We ran RPBE ΔSCF on r2SCAN+rVV10 geometries on an S atom (in FS; bonded to F, and to 2 Ru of the surface) of reacted SF4 (split into FS (on Ru), F (on Al) and 2 × F (on Al and Ru)) on pristine RuAl (110) facet (areal coverage of 1.00 per square nanometer) (remark: its lab check passed, but had no case like this; other products may be lower) and found that its Fermi-referenced S 2p3/2 XPS binding energy calibrated to a single measured peak is 163.03 eV. We ran PBEsol ΔSCF on r2SCAN+rVV10 geometries on an S atom (bonded to H and C, and to 2 Mo of the surface) of intact adsorbed MeSH on pristine Mo(110) (areal coverage of 0.89 per square nanometer) (remark: its lab check passed, but had no case like this; at best metastable, as a reacted form is lower) and found that its Fermi-referenced S 2p3/2 XPS binding energy calibrated to a single measured peak is 164.10 eV. When an S atom (bonded to 2 O, and to 2 Ir of the surface) of intact adsorbed SO2 on pristine Ir(111) (areal coverage of 0.98 per square nanometer) is calculated with r2SCAN ΔSCF on r2SCAN+rVV10 geometries, the Fermi-referenced S 2p3/2 XPS binding energy calibrated to a single measured peak is 165.16 eV. We ran r2SCAN ΔSCF on r2SCAN+rVV10 geometries on an S atom (in a molecule with no bond to the surface; bonded to 3 F) of intact adsorbed SF4 on non-crystalline Al2O3 carrying 7.2 OH per nm² of surface (areal coverage of 0.90 per square nanometer) (remark: its lab check passed, but had no case like this; one small patch, and a learned potential made the glass; the surface is metastable, as it has a lower form; partly dissociated, with a bond stretched by over 18%; at best metastable, as a reacted form is lower; less sure, as electrons probably drifted into a level that the hole pulls down; a charge-transfer final state, so the main line may lie higher) and found that its E_B(S 2p3/2) (adsorbate-free surface E_vac = 0, calibrated to one experimental line) is 176.53 eV. We ran PBEsol ΔSCF on r2SCAN+rVV10 geometries on an S atom (bonded to O and Si of the surface) of reacted atomic S (turned into HOS (with OH from the slab, on Si)) on hydroxylated α-cristobalite SiO2(101) (single silanols, 4.9 OH/nm²) (areal coverage of 0.61 per square nanometer) (remark: its lab check passed, but had no case like this; other products may be lower) and found that its E_B(S 2p3/2) (adsorbate-free surface E_vac = 0, calibrated to one experimental line) is 169.54 eV. When an S atom (in SH; bonded to H, and to 2 Zr of the surface; accepting an H bond from O) of reacted H2S (split into SH (on Zr) and H (on O)) on surface-hydroxylated m-ZrO2(-111) (4.5 OH_br/nm²) (areal coverage of 0.75 per square nanometer) is calculated with PBEsol ΔSCF on r2SCAN+rVV10 geometries (remark: its lab check passed, but had no case like this; other products may be lower), the E_B(S 2p3/2) (adsorbate-free surface E_vac = 0, calibrated to one experimental line) is 166.56 eV. When an S atom (bonded to N and Si of the surface; accepting an H bond from N) of reacted atomic S (turned into H2NS (with NH2 from the slab, on Si)) on (0001) face of beta-Si3N4 bearing 6.0 NH2 and 6.0 NH species per square nanometre (areal coverage of 0.67 per square nanometer) is calculated with r2SCAN ΔSCF on r2SCAN+rVV10 geometries (remark: its lab check passed, but had no case like this; other products may be lower), the E_B(S 2p3/2) (adsorbate-free surface E_vac = 0, calibrated to one experimental line) is 166.76 eV. When an S atom (in CH3O3S; bonded to 3 O and C) of reacted MeSO3H (split into CH3O3S (on Hf) and H (on O)) on hydroxylated m-HfO2(-111) with terminal and bridging OH coverages of 2.3 and 2.3 nm⁻² (areal coverage of 0.76 per square nanometer) is calculated with HSE06 ΔSCF on r2SCAN+rVV10 geometries (remark: its lab check passed, but had no case like this; other products may be lower), the E_B(S 2p3/2) (adsorbate-free surface E_vac = 0, calibrated to one experimental line) is 173.60 eV. We ran RPBE ΔSCF on r2SCAN+rVV10 geometries on an S atom (in C6H5S; bonded to C, and to 2 Co of the surface) of reacted PhSH (split into C6H5S (on Co) and H (on Co)) on pristine Co(0001) (areal coverage of 1.19 per square nanometer) (remark: its lab check passed, but had no case like this; other products may be lower) and found that its Fermi-referenced S 2p3/2 XPS binding energy calibrated to a single measured peak is 162.33 eV. When an S atom (bonded to H and C, and to Si of the surface) of intact adsorbed MeSH on bare Si(100), with buckled dimers (p(2×2)) (coverage 0.85 per nm²) is calculated with HSE06 ΔSCF on r2SCAN+rVV10 geometries (remark: its lab check passed, but had no case like this; at best metastable, as a reacted form is lower), the E_B(S 2p3/2) (adsorbate-free surface E_vac = 0, calibrated to one experimental line) is 169.49 eV. We ran HSE06 ΔSCF on r2SCAN+rVV10 geometries on an S atom (in ClOS; bonded to O and Cl) of reacted SOCl2 (split into ClOS (on Si) and Cl (on Ge)) on Si0.5Ge0.5(100)-(2×1), with one H on each dimer atom (coverage 0.82 per nm²) (remark: its lab check passed, but had no case like this; one random arrangement of the alloy; other products may be lower; less sure, as electrons probably drifted into a level that the hole pulls down) and found that its E_B(S 2p3/2) (adsorbate-free surface E_vac = 0, calibrated to one experimental line) is 169.40 eV. We ran RPBE ΔSCF on r2SCAN+rVV10 geometries on an S atom (in F3S, which has no bond to the surface; bonded to 3 F) of reacted SF6 (split into F3S (with no bond to the surface) and 3 × F (on Ru)) on O(2×2)/Ru(0001) surface with hcp-site O at 1/4 ML coverage (areal coverage of 0.99 per square nanometer) (remark: its lab check passed, but had no case like this; other products may be lower; a charge-transfer final state, so the main line may lie higher) and found that its Fermi-referenced S 2p3/2 XPS binding energy calibrated to a single measured peak is 168.20 eV.